Simulation summary

compound	symmetry	functional	calculated Eg [eV]
orthorhombic InAlS₃	Cmc2₁	TM	2.39